Calculated properties

r²SCAN gives the Al1 Co1 O3(11-20) surface (R3c) (spin polarization neglected) an ionization energy of 6.19 eV.
r2SCAN+rVV10 predicts that the (001) surface of Cd4Sb3As (P21) has an ionization energy of 4.67 eV.
r2SCAN+rVV10 gives the Pt1 Se1 Sn1(100) surface (P213) an ionization energy of 5.22 eV.
r²SCAN predicts that the (010) surface of Th10Sn3O26 (P2/c) has an ionization energy of 7.03 eV.
r²SCAN predicts that the Lu1 O6 Ta1 Ti1(101) surface (P21/c) has an ionization energy of 7.57 eV.
r2SCAN+rVV10 predicts that the Al4 Bi2 In1 Sb3(101) surface (C2) has an ionization energy of 4.83 eV.
r2SCAN+rVV10 predicts that the Ag1 O4 Tc1(100) surface (I41/amd) has an ionization energy of 6.97 eV.
r²SCAN gives the Ce1 O10 Th4(105) surface (I4/mmm) an ionization energy of 6.17 eV.
r2SCAN+rVV10 predicts that the Ge2 Na5 Se5(001) surface (P-1) has an ionization energy of 4.48 eV.
r²SCAN predicts that the B4 K6 Nb3 O24 Ta3(10-10) surface (P-62m) has an ionization energy of 5.73 eV.
r²SCAN predicts that the (100) surface of CaAgI3 (C2/c) has an ionization energy of 6.49 eV.
r2SCAN+U gives the (210) surface of NiGeO3 (Pbca) an ionization energy of 7.02 eV.
r2SCAN+rVV10 gives the Al1 F6 N1 O1 Zn1(001) surface (C2/m) an ionization energy of 7.62 eV.
r2SCAN+D4 gives the CdI2-type SiS2(0001) surface an ionization energy of 6.75 eV.
r2SCAN+rVV10 predicts that the Dy1 Sc1 Se3(121) surface (Pnma) (remark: 4f levels left out) has an ionization energy of 5.94 eV.
r²SCAN gives the (10-10) surface of InAlO3 (P63/mmc) an ionization energy of 5.74 eV.
r2SCAN+U predicts that the Nb4 O10 Ti1 V3(001) surface (C2/c) has an ionization energy of 2.77 eV.
r²SCAN predicts that the Au1 K1 Te1(11-24) surface (P63/mmc) has an ionization energy of 4.04 eV.
r²SCAN gives the C4 Si3 Ti1(11-20) surface (P3m1) an ionization energy of 4.87 eV.
r2SCAN+rVV10 predicts that the As2 B6 P1(001) surface (Fddd) has an ionization energy of 5.72 eV.
r2SCAN+rVV10 gives the Ga1 Na1 Te2(110) surface (I4/mcm) an ionization energy of 3.99 eV.
r2SCAN+rVV10 gives the As4 In6 Mg1 Se4(110) surface (F-43m) an ionization energy of 4.80 eV.
r²SCAN predicts that the Ca3 O8 P2(0001) surface (R-3m) has an ionization energy of 4.87 eV.
r²SCAN gives the As8 Ba1 F6 Ge1 O12(001) surface (P2/m) an ionization energy of 6.00 eV.